hexagonal intermetallic FeZn₃ (P6₃/mmc)
functional: r2SCAN meta-GGA
largest site-resolved magnetic moment: 2.72 μ_B
magnetic polarization J: 0.00 T
absolute spin polarisation at the Fermi level: 0.0 %
energy of the lowest non-ferromagnetic order relative to the ferromagnetic state: -23.1 meV per magnetic atom